compound  system  theory  remark  standard deviation over atoms of the initial-state Zn 1s shift [eV]  lowest initial-state Zn 1s binding-energy shift (relative to their mean) [eV]  highest initial-state Zn 1s binding-energy shift (relative to their mean) [eV]
amorphous In-Zn mixed oxide with a molar In-to-Zn ratio of 1:2  48 Zn atoms, defect-free, melt-quenched sample 3  r2SCAN meta-GGA  not checked against measurements; a learned potential made the glass  0.23  -0.53  0.46